Task: estimate the BEEF-vdW result for TiAuZnGa (space group P$\bar{1}$, no. 2).
Answer: near-Fermi-level density of states (DOS, window half-width ≈ 0.4 eV) 0.662 states/eV per atom

Q: What does LDA give for the neutral Hf vacancy (next to 4 Hf and 12 Mn) in Hf$_{3}$Mn$_{8}$Al (space group P3m1, no. 156) (36-atom cell)?
A: The near-Fermi-level density of states (DOS, window half-width ≈ 0.4 eV) is 1.181 states/eV per atom and the largest on-site spin moment is 0.003 Bohr magnetons.

Task: estimate the r²SCAN result for Ta$_{2}$W$_{3}$ (space group R$\bar{3}$m, no. 166).
Answer: near-Fermi-level density of states (DOS, window half-width ≈ 0.4 eV) 0.473 states/eV per atom

Q: What does TASK give for a Zr-on-Ti substitution (site 4 of 4) in Hf$_{3}$Ti$_{4}$N$_{7}$ (space group I4mm, no. 107) (12.5% Zr)?
A: The near-Fermi-level density of states (DOS, window half-width ≈ 0.4 eV) is 0.369 states/eV per atom.

Q: What does r2SCAN-L give for Fe substituting for Si in Cr3Si (space group Pm-3n) (25% Fe)?
A: The near-Fermi-level density of states (DOS, window half-width ≈ 0.4 eV) is 0.798 states/eV per atom, the DOS spin polarization near E$_{F}$ is 1.63 %, the net magnetic moment of the simulation cell (spin only) is 3.154 Bohr magnetons and the largest on-site spin moment is 2.106 Bohr magnetons.

Q: What does HSE06 give for rock-salt GaAs?
A: The near-Fermi-level density of states (DOS, window half-width ≈ 0.4 eV) is 0.441 states/eV per atom.

Task: estimate the LDA result for a Bi-on-Mn substitution in L12 MnPt$_{3}$ (1 in 8) (remark: doubtful).
Answer: near-Fermi-level density of states (DOS, window half-width ≈ 0.4 eV) 0.803 states/eV per atom

Q: What does r²SCAN give for a Li-on-Cr substitution in C15 TaCr$_{2}$ (25% Li)?
A: The near-Fermi-level density of states (DOS, window half-width ≈ 0.4 eV) is 0.882 states/eV per atom.

Q: What does r2SCAN+rVV10 give for La2NiCuSi4 (space group Amm2)?
A: The near-Fermi-level density of states (DOS, window half-width ≈ 0.4 eV) is 0.295 states/eV per atom.

Q: What does r2SCAN+SOC give for a neutral Se interstitial in Sc6PtSe2 (space group P-62m) (27-atom cell)?
A: The near-Fermi-level density of states (DOS, window half-width ≈ 0.4 eV) is 0.772 states/eV per atom.

Q: What does GGA-PBEsol give for a neutral Ti-on-Pd antisite (next to 10 Pd and 2 Ti) in TiPd7 (space group Fm-3m) (32-atom cell)?
A: The near-Fermi-level density of states (DOS, window half-width ≈ 0.4 eV) is 0.885 states/eV per atom.

Q: What does GGA-PBEsol give for BaIr (space group Pnma)?
A: The near-Fermi-level density of states (DOS, window half-width ≈ 0.4 eV) is 0.599 states/eV per atom.

Q: What does GGA-PBEsol give for the neutral Ba vacancy in Ba$_{2}$Pd$_{4}$SnSb$_{3}$ (space group P$\bar{4}$m2, no. 115) (30-atom cell)?
A: The near-Fermi-level density of states (DOS, window half-width ≈ 0.4 eV) is 0.536 states/eV per atom.

Task: estimate the GGA-PBEsol result for Hf$_{3}$W$_{3}$C$_{4}$Si$_{2}$ (space group P3m1, no. 156).
Answer: near-Fermi-level density of states (DOS, window half-width ≈ 0.4 eV) 0.425 states/eV per atom

Task: estimate the HSE06 result for Pb substituting for Al (10-fold site) in Hf2TiRh2NiAl3 (space group Amm2) (1 in 9).
Answer: near-Fermi-level density of states (DOS, window half-width ≈ 0.4 eV) 0.240 states/eV per atom

Task: estimate the GGA-PBEsol result for neutral Ca on the Ba site in ordered Ba$_{0.5}$Ca$_{0.5}$Au (space group Fm$\bar{3}$m, no. 225) (32-atom cell).
Answer: near-Fermi-level density of states (DOS, window half-width ≈ 0.4 eV) 0.627 states/eV per atom